Simulation summary

Compound	System	Functional	Remark	Result
Si(001)-(2×1):H with a single Ge atom directly beneath the reaction site	reaction Ge2H6(g) + H* → GeH3* + GeH4(g) (exchange with a surface group; the molecule's Ge atom gives one of its own H atoms to the leaving group, and takes the surface's) at a surface Si atom, 2.36 nm² slab cell	ωB97M-V//r2SCAN+rVV10	not checked against measurements; the saddle covers only part of the step	activation barrier (from the adsorbed state) 1.79 eV; transition-state energy (relative to the separated reactants) 1.29 eV; reverse barrier (from the adsorbed products) 1.63 eV; overall barrier (largest rise from any state to a later one, desorption included) 1.79 eV
clean AlN(10$\bar{1}$0) surface	etch step *AlCl + HCl(g) → *AlCl-Cl + H (on 1 N) (HCl splitting its H-Cl bond; once the site has reacted with 1 HCl), periodic slab with a lateral area of 0.93 nm²	r2SCAN+rVV10	not checked against measurements; a barrierless path may exist; a higher saddle may lie on the way; the saddle covers only a later part of the step	activation barrier (from the start of the path) 0.34 eV; transition-state energy (relative to the separated reactants) -2.89 eV
α-cristobalite SiO2(101) with 4.9 single silanols per nm²	reaction O-H* + SiMe3(OMe) + MeNH2 → O-SiMe3* + MeOH + MeNH2 (first ligand exchange), 1.63 nm² cell	HSE06-D3(BJ)//r2SCAN+rVV10	r2SCAN+rVV10 missed its lab check on barriers; the saddle may be that of another motion	activation barrier (from the adsorbed state) 1.23 eV; transition-state energy (relative to the separated reactants) -0.49 eV; reverse barrier (from the adsorbed products) 1.15 eV; overall barrier (largest rise from any state to a later one, desorption included) 1.34 eV
Si(111), with one H on each top Si atom	etch step (*Si)3SiF + HCl(g) → (*Si)2SiClF + *SiH (HCl breaking the Si-Si back bond), 1.15 nm² cell	rev-vdW-DF2//r2SCAN+rVV10	r2SCAN+rVV10 missed its lab check on barriers	activation barrier (from the adsorbed state) 1.68 eV; transition-state energy (relative to the separated reactants) 1.47 eV; reverse barrier 1.60 eV
Mo(110) at a terrace loading of 0.9 O/nm²	etch step *Mo + *O → MoO(g) (the Mo is an adatom, and takes O from the terrace), lateral cell area of 1.12 nm²	r2SCAN+rVV10	not checked against measurements; a higher saddle may lie on the way	activation barrier 0.96 eV; reverse barrier (from the adsorbed products) 0.51 eV
bare TiN(100)	reaction HfCp2Me2 → Hf(C5H5)Me2* + C5H5* (HfCp2Me2 = bis(cyclopentadienyl)dimethylhafnium), 1.16 nm² cell	optB88-vdW//r2SCAN+rVV10	r2SCAN+rVV10 missed its lab check on barriers	activation barrier (from the adsorbed state) 1.26 eV; transition-state energy (relative to the separated reactants) 0.27 eV
amorphous HfO2 with 6.7 F per nm²	ligand transfer F* + AlCl(CH3)2 → CH3* + AlFCl(CH3), which hands CH3 to a top Hf atom (originally bonded to 5 F and 1 O), 1.19 nm² cell	r2SCAN+rVV10	this method missed its lab check on barriers; one patch of a glass that a learned potential made; the barrier may be largely the molecule's release from another site; the surface is metastable, as it has a lower form	activation barrier (from the adsorbed state) 0.83 eV; transition-state energy (relative to the separated reactants) -1.14 eV; reverse barrier (from the adsorbed products) 0.31 eV; overall barrier (largest rise from any state to a later one, desorption included) 2.31 eV
Ge(001)-(2×1):H surface, apart from the reacting sites	reaction SiH2Cl* + H* → SiH2* + HCl(g) (elimination from an adsorbed fragment; the group's Cl leaves with the other site's H) at neighbouring atoms of two dimers in one row (Ge-SiH2Cl and Ge-H), 2.56 nm² slab cell	rev-vdW-DF2//r2SCAN+rVV10	not checked against measurements	activation barrier (from the start of the path) 2.28 eV
bare amorphous Al2O3	ligand transfer O* + BF3 → O-BF2* + F*, which hands F to a top Al atom (originally bonded to 3 O), 1.11 nm² cell	r2SCAN+rVV10	not checked against measurements; no saddle was found; one patch of a glass that a learned potential made; the barrier from the intact adsorbed state is unknown	activation barrier (from the start of the path) 0.00 eV
otherwise H-covered Ge(001)-2×1	reaction H* + Cl* → HCl(g) (recombinative desorption) at the two atoms of one dimer (Ge-H and Sn-Cl), 2.56 nm² cell	HSE06-D3(BJ)//r2SCAN+rVV10	r2SCAN+rVV10 missed its lab check on barriers	activation barrier 1.71 eV; reverse barrier (from the adsorbed products) 0.08 eV; overall barrier (largest rise from any state to a later one, desorption included) 1.91 eV
H-covered Si(001)-2×1, strained by +3.0% in its plane	reaction Sn (second layer) + Si (top layer) → Sn (top layer) + Si (second layer) (direct exchange between the top two layers; the two bonded atoms swap places directly, with no adatom or vacancy to help), 2.51 nm² slab cell	r2SCAN+rVV10	not checked against measurements	activation barrier 3.23 eV; reverse barrier 3.06 eV; overall barrier (largest rise from any state to a later one) 3.23 eV
a-SiCN:H with 39 at.% H (modeled as Si$_{36}$N$_{22}$C$_{28}$H$_{54}$)	reaction Si-N + HBr → Si-Br + H-N of one molecule with one Si-N bond, one representative scissile bond of 1.77 Å making angles of 118° and 122° at N, first shells: 3 N and 1 C around the attacked Si, 3 Si around the leaving N	r2SCAN on r2SCAN+rVV10 geometries	barely checked against measurements; the glass is a bond-switching model; probably about 0.2 eV too low, to judge by coupled cluster on molecules; the highest of 2 saddles; the molecule is no longer intact at the start	activation barrier (from the molecule's lowest state beside the bond) 0.87 eV
bare Cu(111)	reaction MoO2Cl* → MoO2* + Cl* (further dissociation; following MoO2Cl2 → MoO2Cl* + Cl*; the grafted Mo is bonded to three Cu of the surface), 0.88 nm² cell	r2SCAN+rVV10	not checked against measurements	activation barrier 1.03 eV; reverse barrier 0.25 eV